First-principles data

compound  system  theory  remark  log10 of the bimolecular rate constant in cm³/(molecule·s) at 100 °C (high-pressure limit)  log10 of the bimolecular rate constant in cm³/(molecule·s) at 200 °C (high-pressure limit)  log10 of the bimolecular rate constant in cm³/(molecule·s) at 300 °C (high-pressure limit)  log10 of the bimolecular rate constant in cm³/(molecule·s) at 400 °C (high-pressure limit)
the gas-phase reaction MoH2Cp2 + Si(OH)(OSiH3)3 → MoH(OSi(OSiH3)3)Cp2 + H2  second reactant: a molecular model of a lone silanol; surface modeled: silica  transition-state theory with Eckart tunneling on r²SCAN-D4//ωB97X-D3(BJ)  not checked against measurements  -36.2  -32.0  -29.2  -27.2